Computed values

Q: What does r2SCAN meta-GGA give for Cr substituting for Ta (6-fold site) in TaN (P-62m) (11.1% Cr) (remark: doubtful: the cells may differ in a second way, such as a distortion that only some of them made, so their differences needn't come from the stated change)?
A: The density of states within about 0.4 eV of the Fermi level is 0.182 states/eV per atom, the spin polarisation near the Fermi level is 41.25 %, the net spin moment of the cell is 1.833 μB and the largest spin moment on one atom is 2.142 μB.